Calculated properties

S diffusion in the fcc Cu matrix, away from grain boundaries was studied in RPBE (remark: the same calculation in r2SCAN missed its lab check), where its overall diffusion activation energy (migration plus any defect formation) equals 1.28 eV.